DFT results

Cl₅KMgZn (C2/c) / r2SCAN+SOC / energy separation of the spin-split valence bands: 0.00 meV / spin-splitting coefficient α_VB: 0.00 eV Å / spin-splitting energy ΔE (CB): 0.00 meV / conduction-band spin-splitting coefficient α: 0.00 eV Å
CaS₃Ti (P1) / r2SCAN+SOC / energy separation of the spin-split valence bands: 6 meV / spin-splitting energy ΔE (CB): 0.00 meV
F₂N₃OP (P1̄) / r2SCAN+SOC / energy separation of the spin-split valence bands: 0.00 meV / spin-splitting coefficient α_VB: 0.00 eV Å / spin-splitting energy ΔE (CB): 0.00 meV / conduction-band spin-splitting coefficient α: 0.00 eV Å
Ag2BiSbSe4 (Imma) / r2SCAN+SOC / energy separation of the spin-split valence bands: 0.00 meV / spin-splitting coefficient α_VB: 0.00 eV Å / spin-splitting energy ΔE (CB): 0.00 meV / conduction-band spin-splitting coefficient α: 0.00 eV Å
BK₂LiO₃ (C2) / r2SCAN+SOC / energy separation of the spin-split valence bands: 1 meV / spin-splitting energy ΔE (CB): 0.00 meV
BrF₂Rb (R3̄m) / r2SCAN+SOC / energy separation of the spin-split valence bands: 0.00 meV / spin-splitting coefficient α_VB: 0.00 eV Å / spin-splitting energy ΔE (CB): 0.00 meV / conduction-band spin-splitting coefficient α: 0.00 eV Å
AlBi₂CsRb₂ (Ibam) / r2SCAN+SOC / energy separation of the spin-split valence bands: 0.00 meV / spin-splitting coefficient α_VB: 0.00 eV Å / spin-splitting energy ΔE (CB): 0.00 meV / conduction-band spin-splitting coefficient α: 0.00 eV Å
H₈K₃RbZn₂ (P3̄m1) / r2SCAN+SOC / energy separation of the spin-split valence bands: 0.00 meV / spin-splitting coefficient α_VB: 0.00 eV Å / spin-splitting energy ΔE (CB): 0.00 meV / conduction-band spin-splitting coefficient α: 0.00 eV Å
Cl₆KSrY (P3̄1c) / r2SCAN+SOC / energy separation of the spin-split valence bands: 0.00 meV / spin-splitting coefficient α_VB: 0.00 eV Å / spin-splitting energy ΔE (CB): 0.00 meV / conduction-band spin-splitting coefficient α: 0.00 eV Å
C₁₆H₂₀N₂O (C2) / r2SCAN+SOC / energy separation of the spin-split valence bands: 0.00 meV / spin-splitting energy ΔE (CB): 0.00 meV
F₆MgTe (R3̄) / r2SCAN+SOC / energy separation of the spin-split valence bands: 0.00 meV / spin-splitting coefficient α_VB: 0.00 eV Å / spin-splitting energy ΔE (CB): 0.00 meV / conduction-band spin-splitting coefficient α: 0.00 eV Å
AtH₄Rb₅ (C2/m) / r2SCAN+SOC / energy separation of the spin-split valence bands: 0.00 meV / spin-splitting coefficient α_VB: 0.00 eV Å / spin-splitting energy ΔE (CB): 0.00 meV / conduction-band spin-splitting coefficient α: 0.00 eV Å
AsBaSe₃ (P2₁/c) / r2SCAN+SOC / energy separation of the spin-split valence bands: 0.00 meV / spin-splitting coefficient α_VB: 0.00 eV Å / spin-splitting energy ΔE (CB): 0.00 meV / conduction-band spin-splitting coefficient α: 0.00 eV Å
cubic Ca₃N₂ / r2SCAN+SOC / energy separation of the spin-split valence bands: 0.00 meV / spin-splitting coefficient α_VB: 0.00 eV Å / spin-splitting energy ΔE (CB): 0.00 meV / conduction-band spin-splitting coefficient α: 0.00 eV Å
O₅Sc₂Sr₃Te (P4/mmm) / r2SCAN+SOC / energy separation of the spin-split valence bands: 0.00 meV / spin-splitting coefficient α_VB: 0.00 eV Å / spin-splitting energy ΔE (CB): 0.00 meV / conduction-band spin-splitting coefficient α: 0.00 eV Å
Ra2Sn (Fm-3m) / r2SCAN+SOC / energy separation of the spin-split valence bands: 0.00 meV / spin-splitting coefficient α_VB: 0.00 eV Å / spin-splitting energy ΔE (CB): 0.00 meV / conduction-band spin-splitting coefficient α: 0.00 eV Å
SrCa2As2 (P-3m1) / r2SCAN+SOC / energy separation of the spin-split valence bands: 0.00 meV / spin-splitting coefficient α_VB: 0.00 eV Å / spin-splitting energy ΔE (CB): 0.00 meV / conduction-band spin-splitting coefficient α: 0.00 eV Å
RuTe2 (Pa-3) / r2SCAN+SOC / energy separation of the spin-split valence bands: 0.00 meV / spin-splitting coefficient α_VB: 0.00 eV Å / spin-splitting energy ΔE (CB): 0.00 meV / conduction-band spin-splitting coefficient α: 0.00 eV Å
O₃ScY (Ibca) / r2SCAN+SOC / energy separation of the spin-split valence bands: 0.00 meV / spin-splitting coefficient α_VB: 0.00 eV Å / spin-splitting energy ΔE (CB): 0.00 meV / conduction-band spin-splitting coefficient α: 0.00 eV Å
C7H15NO5 (P21) / r2SCAN+SOC / energy separation of the spin-split valence bands: 0.00 meV / spin-splitting energy ΔE (CB): 0.00 meV
As₄Pb₉S₁₅ (R3m) / r2SCAN+SOC / energy separation of the spin-split valence bands: 4 meV / spin-splitting energy ΔE (CB): 190 meV / conduction-band spin-splitting coefficient α: 0.41 eV Å
BaGe₄N₇Y (P6₃mc) / r2SCAN+SOC / energy separation of the spin-split valence bands: 0.00 meV / spin-splitting energy ΔE (CB): 0.00 meV
Ag₂MgS₄Si (I4̄) / r2SCAN+SOC / energy separation of the spin-split valence bands: 22 meV / spin-splitting energy ΔE (CB): 0.00 meV
As₂O₈SrZr (P3̄m1) / r2SCAN+SOC / energy separation of the spin-split valence bands: 0.00 meV / spin-splitting coefficient α_VB: 0.00 eV Å / spin-splitting energy ΔE (CB): 0.00 meV / conduction-band spin-splitting coefficient α: 0.00 eV Å